{"formula": "Si(100) 2×1 with both atoms of every dimer bearing one Cl, and F in place of 6.8 Cl per nm²", "case": "removal of one surface atom as SiF2(g), 1.18 nm² cell", "xc": "RPBE//r²SCAN+rVV10", "remark": "not checked against measurements; an upper bound", "removal energy at the easiest site found, with any ligands taken from the surface [eV]": 3.71}
{"formula": "cubic TiN", "sg": "Fm-3m", "case": "freestanding 2.96 nm thick membrane with (100) surface orientation, made, 14 atomic layers, 300 K, current along [011]", "xc": "RPBE on rescaled r²SCAN geometries", "remark": "not checked against measurements", "ballistic conductance per unit width [G₀/nm]": 45.6, "ballistic conductance per unit area [×10¹⁵ S/m²]": 1.18, "ballistic conductance per unit area normalised by its bulk value": 0.959, "fraction of bulk conductivity at the same constant scattering time": 0.926}
{"formula": "zincblende SiGe", "case": "Pd on the Si site, an ordered alloy, net spin 0 μB at charge 0 and 1 μB at charge -1", "xc": "DD-r²SCAN", "remark": "the same atoms are lower as another defect; the spin is unsure; the carrier changes its orbital on the way; such barriers missed their lab check, and real ones can be far lower", "Marcus electron-capture barrier, q = 0 [eV]": 0.12}
{"formula": "cubic In2O3", "case": "O-Ti pair (O_i–Ti_In), charge 0, spin 1/2, on the In site with 6 O at a mean 2.19 Å, about C1 symmetry, nucleus: Ti with 7 O at 1.85 to 2.23 Å, part of the defect, 1.85 Å from the atom with the most spin", "xc": "r²SCAN on HSE06 geometries", "remark": "not checked against measurements; this charge is never the stable one", "quadrupole coupling constant eQV_zz/h for titanium-47 [MHz]": -38.5}
{"formula": "hexagonal LuRu3B2", "sg": "P6/mmm", "xc": "TASK", "remark": "not checked against measurements; the lattice has imaginary phonons at 295 K in one or more functionals", "areal ballistic conductance for transport normal to the (0001) plane [×10¹⁵ S/m²]": 0.807, "areal ballistic conductance for transport normal to the (10-10) plane [×10¹⁵ S/m²]": 0.585, "areal ballistic conductance for transport normal to the (11-20) plane [×10¹⁵ S/m²]": 0.587, "areal ballistic conductance for transport normal to the (10-11) plane [×10¹⁵ S/m²]": 0.763, "⟨G/A⟩ in the ballistic limit, averaged over all plane normals [×10¹⁵ S/m²]": 0.683}
{"formula": "amorphous indium gallium zinc oxide with an atomic ratio of In:Ga:Zn = 5:1:3", "case": "96 O atoms, defect-free, quenched sample 4", "xc": "r2SCAN", "remark": "not checked against measurements; a learned potential made the glass", "mean initial-state 1s binding energy of the 5 O atoms bound to 2 In and 1 Ga minus that of all O atoms [eV]": -0.01, "average initial-state O 1s binding energy shift of the 9 atoms coordinated by 2 In, 1 Ga and 1 Zn relative to the overall O average [eV]": 0.10, "mean initial-state 1s binding energy of the 7 O atoms bound to 2 In and 1 Zn minus that of all O atoms [eV]": -0.35, "mean initial-state 1s binding energy of the 16 O atoms bound to 2 In and 2 Zn minus that of all O atoms [eV]": 0.10, "initial-state contribution to the oxygen 1s binding-energy shift, averaged over the 8 atoms bonded to 3 In and referenced to the average of all oxygen atoms [eV]": -0.39, "mean initial-state 1s binding energy of the 4 O atoms bound to 3 In and 1 Ga minus that of all O atoms [eV]": -0.06}
{"formula": "α-Al2O3", "case": "H-C pair (H_i–C_Al), charge -1, spin 1/2, about C1 symmetry, nucleus: O with 1 C at 1.40 Å and 3 Al at 1.83 to 2.20 Å, 1.4 Å from the atom with the most spin", "xc": "HSE06", "remark": "this charge is never the stable one", "Np↑ − Np↓ in the atom's PAW sphere [electrons]": 0.050}
{"formula": "trigonal Cu2Al3", "sg": "P-3m1", "case": "Al vacancy, site of multiplicity 2 and symmetry 3m.", "xc": "RPBE + dilute-defect thermodynamics", "remark": "the same calculation in r2SCAN missed its lab check on diffusion in compounds", "E_f^eff (300 °C, stoichiometric) [eV]": 0.58, "Arrhenius formation energy at 300 °C in Al-rich material (0.2 at.% excess Al) [eV]": 0.59, "Arrhenius formation energy at 300 °C in Cu-rich material (0.2 at.% excess Cu) [eV]": 0.58}
{"formula": "pristine ruthenium (0001) substrate", "case": "Cl atom (bonded to W, and to 2 Ru of the surface; one of 2 alike) of intact adsorbed WCl5, coverage 0.99 per nm²", "xc": "r²SCAN ΔSCF on r²SCAN+rVV10 geometries", "remark": "its lab check passed, but had no case like this; at best metastable, as a reacted form is lower", "Cl 2p3/2 binding energy (referenced to the Fermi level, calibrated to one measured line) [eV]": 198.92}
{"formula": "monoclinic InAl7N8", "sg": "Cm", "case": "Zr on the Al site, an ordered alloy, on the 4b site with 4 N neighbours at a mean 1.90 Å", "xc": "r²SCAN with HSE06 band edges + a polaron self-interaction correction", "remark": "less sure for a partly filled d or f shell; the host's gap may be too narrow; this method missed its lab check", "donor level (+1/0) above Ev [eV]": 3.89, "donor ionization energy (+1/0) [eV]": 0.64}
{"formula": "hexagonal AlB2", "sg": "P6/mmm", "case": "averaged over orientations, single crystal with fully diffuse surfaces", "xc": "PBEsol + a Boltzmann size-effect model", "remark": "not checked against measurements; its bulk resistivity comes from a calculation that missed its lab check", "resistivity of a 5 nm wide square wire at 295 K [μΩ-cm]": 22.4, "resistivity of a 10 nm wide square wire at 295 K [μΩ-cm]": 13.0, "resistivity of a 20 nm wide square wire at 295 K [μΩ-cm]": 8.26, "resistivity of a 50 nm wide square wire at 295 K [μΩ-cm]": 5.34}
{"formula": "interstitial O2 molecule in a-InZnO with In:Zn = 2:1", "case": "at a site beside a void where it rests at charge 0 as a triplet O2 molecule, with O bonded to Zn at 2.18 Å, In at 2.62 Å, and O bonded to In at 2.59 Å", "xc": "HSE06 (relaxed in HSE06)", "remark": "a learned potential made the glass; not checked against measurements, and a related check on crystals missed; one site in one model", "transition level (0/-2) below Ec [eV]": 0.46}